First-principles data

## GaAs(110) with one OH on each surface Ga atom and one H on each surface As atom, F atom (in F5W; bonded to W; F-W 1.87 Å) of the adsorbed product of the step O-H* + WF6 → O-WF5* + HF, adsorbed at a surface density of 0.74 × 10¹⁴ per cm²
r2SCAN on r2SCAN+rVV10 geometries results
remark: the surface is metastable, as it has a lower form; the product may have lower forms; less sure, as electrons probably drifted into a level that the hole pulls down
Bader charge on F in the core-hole state, including the charge of the hole: 0.05 e
gain in QTAIM electron population of the adsorbate due to the core hole (exaggerates the charge transfer): 0.40

## hydroxylated (001) surface of monoclinic HfO2 with 7.6 bridging OH groups per nm², F atom (in C5HF6O2; bonded to C; one of 6 alike) of reacted hexafluoroacetylacetone (enol) (split into C5HF6O2 (on Hf) and H (on O)), adsorbed at a surface density of 0.95 × 10¹⁴ per cm²
r2SCAN on r2SCAN+rVV10 geometries results
remark: other products may be lower
Bader effective charge of fluorine in the ground state: -0.67 e
Bader charge on F in the core-hole state, including the charge of the hole: 0.07 e
gain in QTAIM electron population of the adsorbate due to the core hole (exaggerates the charge transfer): 0.09
peak-to-peak variation of the initial-state fluorine 1s shift among like atoms: 0.30 eV